Computed values

PBEsol on HSE06 geometries run on rutile (TiO₂), Pd substitutional on Ti (Pd_Ti), charge -2, spin 1, about D2h symmetry, nucleus: Ti with 6 O at 1.86 to 2.01 Å, 2.93 Å from the atom with the most spin, mean of 2 alike finished: net spin on the atom (in its Voronoi cell) = 0.005 electrons
r²SCAN on HSE06 geometries run on monoclinic HfO₂ (P2₁/c), Sn-Al pair (Sn_Hf–Al_Hf), charge 0, spin 1/2, about C1 symmetry, nucleus: Sn with 7 O at 2.03 to 2.37 Å, part of the defect, 2.28 Å from the atom with the most spin (remark: a lower, rearranged state exists) finished: net spin on the atom (in its Voronoi cell) = -0.006 electrons
DFT-HSE06 run on hexagonal La₂O₃ (P3̄m1), Ni substitutional on La (Ni_La), charge -2, spin 1/2, about C1 symmetry, nucleus: La with 7 O at 2.33 to 2.98 Å, 3.51 Å from the atom with the most spin, mean of 2 alike finished: net spin on the atom (in its Voronoi cell) = 0.000 electrons
DFT-HSE06 run on wurtzite AlN, C-B pair (C_N–B_Al), charge +2, spin 1/2, about Cs symmetry, nucleus: Al with 4 N at 1.88 to 1.93 Å, 4.97 Å from the atom with the most spin, mean of 2 alike finished: net spin on the atom (in its Voronoi cell) = 0.002 electrons, net s spin on the atom (in its PAW sphere) = 0.001 electrons, net p spin on the atom (in its PAW sphere) = 0.001 electrons
r²SCAN on HSE06 geometries run on cubic diamond (C), Sn-Be pair (Sn_C–Be_C), charge +1, spin 1/2, about Cs symmetry, nucleus: C with 4 C at 1.53 to 1.55 Å, 2.36 Å from the atom with the most spin, mean of 2 alike finished: net spin on the atom (in its Voronoi cell) = 0.018 electrons
r²SCAN on HSE06 geometries run on β-Si3N4 (P63/m), Cd on Si's site, charge -1, spin 1/2, about Cs symmetry, nucleus: Si with 4 N at 1.72 to 1.73 Å, 1.73 Å from the atom with the most spin, the higher in isotropic coupling's size of 2 such finished: net spin on the atom (in its Voronoi cell) = -0.002 electrons
DD-PBE0 on HSE06 geometries run on sinoite (Si₂N₂O), Co substitutional on Si (Co_Si), charge -2, spin 3/2, about C1 symmetry, nucleus: Co with 1 O at 1.87 Å and 3 N at 1.95 to 1.96 Å, part of the defect and with the most spin finished: net spin on the atom (in its Voronoi cell) = 2.697 electrons
r²SCAN on HSE06 geometries run on 4H-SiC, Nb substitutional on Si (Nb_Si), 4H polytype, charge -1, spin 1, on the quasi-cubic site of Si, about C3v symmetry, nucleus: C with 3 Si at 1.83 to 1.84 Å and 1 Nb at 2.08 Å, 2.08 Å from the atom with the most spin, mean of 3 alike finished: net spin on the atom (in its Voronoi cell) = 0.054 electrons
DFT-HSE06 run on rutile SnO₂ (P4₂/mnm), Rh substitutional on Sn (Rh_Sn), charge 0, spin 1/2, about D2h symmetry, nucleus: Sn with 6 O at 2.06 to 2.07 Å, 4.76 Å from the atom with the most spin, mean of 4 alike finished: net spin on the atom (in its Voronoi cell) = 0.000 electrons
DFT-HSE06 run on HfSiO4 (I41/amd), B on Si's site next to N on O's site, charge -1, spin 1/2, about Cs symmetry, nucleus: Hf with 7 O at 2.12 to 2.30 Å and 1 N at 2.18 Å, 2.18 Å from the atom with the most spin finished: net spin on the atom (in its Voronoi cell) = 0.004 electrons, net s spin on the atom (in its PAW sphere) = -0.001 electrons, net d spin on the atom (in its PAW sphere) = 0.001 electrons
r²SCAN on HSE06 geometries run on alpha-Al₂O₃ (R3̄c), Y-Cl pair (Y_Al–Cl_O), charge 0, spin 1/2, about C1 symmetry, nucleus: Al with 6 O at 1.83 to 2.02 Å, 2.89 Å from the atom with the most spin (remark: this charge is never the stable one) finished: net spin on the atom (in its Voronoi cell) = 0.008 electrons
DFT-HSE06 run on diamond cubic Si (Fd3̄m), Cr-Zn pair (Crᵢ–Zn_Si), charge +1, spin 3/2, about C3v symmetry, nucleus: Si with 4 Si at 2.35 to 2.36 Å, 4.7 Å from the atom with the most spin, mean of 3 alike (remark: may be spin-contaminated) finished: net spin on the atom (in its Voronoi cell) = 0.002 electrons, net s spin on the atom (in its PAW sphere) = 0.001 electrons
r²SCAN on HSE06 geometries run on ZrSiO4 (I41/amd), Al on Si's site next to P on Si's site, charge +1, spin 1/2, about Cs symmetry, nucleus: Si with 4 O at 1.63 Å, 3.32 Å from the atom with the most spin finished: net spin on the atom (in its Voronoi cell) = -0.001 electrons
PBEsol on HSE06 geometries run on zinc-blende SiGe, Nb substitutional on Si (Nb_Si), an ordered alloy, charge -1, spin 1, about Td symmetry, nucleus: Nb with 4 Ge at 2.53 Å, part of the defect and with the most spin finished: net spin on the atom (in its Voronoi cell) = 1.316 electrons
DFT-HSE06 run on α-quartz SiO2 (P3221), Ge on Si's site next to interstitial Li, charge 0, spin 1/2, about C1 symmetry, nucleus: Si with 4 O at 1.61 to 1.63 Å, 3.3 Å from the atom with the most spin (remark: this charge is never the stable one) finished: net spin on the atom (in its Voronoi cell) = 0.002 electrons, net s spin on the atom (in its PAW sphere) = 0.001 electrons, net p spin on the atom (in its PAW sphere) = 0.001 electrons
PBEsol on HSE06 geometries run on monoclinic Ga₂O₃, Zn-Sn pair (Zn_Ga–Sn_Ga), charge +1, spin 1/2, on the Ga site with 4 O at a mean 1.84 Å and the Ga site with 6 O at a mean 2.00 Å, about Cs symmetry, nucleus: Sn with 6 O at 2.01 to 2.10 Å, part of the defect, 3.73 Å from the atom with the most spin finished: net spin on the atom (in its Voronoi cell) = 0.000 electrons
r²SCAN on HSE06 geometries run on wurtzite GaN (P63mc), Si on Ga's site next to interstitial N, charge +1, spin 1/2, about Cs symmetry, nucleus: Si with 4 N at 1.69 to 1.78 Å, part of the defect, 2.61 Å from the atom with the most spin finished: net spin on the atom (in its Voronoi cell) = 0.031 electrons
DD-PBE0 on HSE06 geometries run on ZrHfO₄ (Pc), Ta-Al pair (Ta_Hf–Al_Zr), polar orthorhombic phase, Hf and Zr in alternate (001) planes, charge +1, spin 1/2, about C1 symmetry, nucleus: Zr with 7 O at 2.04 to 2.48 Å, 2.48 Å from the atom with the most spin (remark: a lower, rearranged state exists) finished: net spin on the atom (in its Voronoi cell) = -0.006 electrons
DD-PBE0 on HSE06 geometries run on cubic BN, Cr substitutional on B (Cr_B), charge 0, spin 3/2, about C2v symmetry, nucleus: Cr with 4 N at 1.81 to 1.82 Å, part of the defect and with the most spin finished: net spin on the atom (in its Voronoi cell) = 2.641 electrons
PBEsol on HSE06 geometries run on diamond-cubic Ge, Fe substitutional (Fe_Ge), at the measured lattice, charge -2, spin 2, about D2d symmetry, nucleus: Ge with 4 Ge at 2.43 to 2.45 Å, 6.17 Å from the atom with the most spin, mean of 4 alike (remark: another electronic state than HSE06's) finished: net spin on the atom (in its Voronoi cell) = 0.019 electrons
r²SCAN on HSE06 geometries run on antiferrodistortive TiSrO₃, Mn substitutional on Ti (Mn_Ti), charge -1, spin 2, about C1 symmetry, nucleus: Ti with 6 O at 1.83 to 2.04 Å, 3.91 Å from the atom with the most spin (remark: some of the distortion may be the host's own) finished: net spin on the atom (in its Voronoi cell) = 0.030 electrons
DFT-HSE06 run on zinc-blende GaAs (F4̄3m), Ga-B pair (Ga_As–B_Ga), charge +1, spin 1/2, about Cs symmetry, nucleus: Ga with 1 B at 2.09 Å and 2 Ga at 2.57 Å, part of the defect and with the most spin (remark: probably depends on the cell's size) finished: net spin on the atom (in its Voronoi cell) = 0.232 electrons, net s spin on the atom (in its PAW sphere) = -0.001 electrons, net p spin on the atom (in its PAW sphere) = 0.186 electrons, net d spin on the atom (in its PAW sphere) = 0.012 electrons
DFT-HSE06 run on zinc-blende GaP (F-43m), Cd on Ga's site next to Cd on Ga's site, charge -1, spin 1/2, about C2v symmetry, nucleus: Ga with 4 P at 2.33 to 2.37 Å, 4.48 Å from the atom with the most spin, mean of 4 alike finished: net spin on the atom (in its Voronoi cell) = -0.002 electrons, net s spin on the atom (in its PAW sphere) = -0.001 electrons, net p spin on the atom (in its PAW sphere) = -0.003 electrons, net d spin on the atom (in its PAW sphere) = 0.003 electrons
r²SCAN on HSE06 geometries run on baddeleyite (ZrO₂), Ru substitutional on Zr (Ru_Zr), charge -1, spin 1/2, about C1 symmetry, nucleus: Zr with 7 O at 2.05 to 2.29 Å, 3.33 Å from the atom with the most spin finished: net spin on the atom (in its Voronoi cell) = 0.001 electrons